Computed values

| formula | symmetry | system | theory | energy relative to the unstrained cell [meV/atom] | shear stress [GPa] |
|---|---|---|---|---|---|
| Mg3HgS4 | Cmmm | +1.8% shear strain between [100] and [010] | r2SCAN meta-GGA | 0.878 | 0.839 |